Computed values

According to RPBE ΔSCF on r²SCAN+rVV10 geometries, a surface Ru atom (bonded to H and 9 Ru; level with the adsorbate-free surface's top heavy atom; one of 2 alike) beside the adsorbed product of the step OMe* → H2C=O* + H* (earlier: OMe is adsorbed alone) on bare Ru(0001) surface (coverage 0.99 per nm²) (remark: the product may have lower forms) has a core-level Ru 3d5/2 binding energy (from the Fermi level, calibrated to one measured line) of 279.69 eV and a core-level Ru 3d5/2 binding-energy shift (relative to the substrate's own line) of -0.31 eV.